First-principles data

According to DFT (r2SCAN), WTl$_4$O$_5$ (Pc, No. 7) has a density of 7.06 g/cm3, a formation energy ΔE$_{cp}$ relative to the most competing phases of 43 meV/atom and an energy of cohesion of 4.44 eV atom⁻¹.
In experiments on CrF3 (R-3c), the density is 3.8 g/cm³ (288 to 298 K). At the r²SCAN+U+rVV10 level, chromium trifluoride (R$\bar{3}$c, No. 167) shows a density of 4.03 g/cm3.